## amorphous InGaZnO₄ generated with a cooling rate of 3 K/ps, Ga atom (bonded to 4 O; 2.73 Å from the defect) at interstitial H (charge -1; as H on metal; nearest metals Zn at 1.8 Å, In at 2.0 Å, In at 2.4 Å, Ga at 2.7 Å and Ga at 2.7 Å)
HSE06 on r²SCAN geometries results
remark: such values missed their lab check; a learned potential made the glass; usually not the lowest form at this charge
quadrupole coupling C_Q of ⁷¹Ga: 10.6 MHz